Simulation summary

DFT (PBEsol) gives HfFeBC [P4/nmm, tetragonal] (remark: not the ground state) a volume of 10.3 Å³/atom. r2SCAN+D3(BJ) gives SnH7N3O3 [P21/c, monoclinic] (remark: doubtful) an electron band mass of 3.73 m₀. DFT (PBEsol) gives calcium ruthenium gold oxide (Ca2RuAuO6) [R3, rhombohedral] a mass density of 6.424 g cm⁻³, a ⟨d_NN⟩ of 2.027 Å, a lattice parameter a of 5.592 Å, a lattice parameter c of 13.58 Å and an average distance from the Au site to its 6 nearest neighbors of 2.193 Å. M05-2X gives lanthanum lead iodide (La2PbI2) [R-3m, rhombohedral] (+0.5% biaxial strain in the (001) plane) a computed min. direct gap of 3.097 eV and a 50th-percentile optical transition energy of 6.113 eV.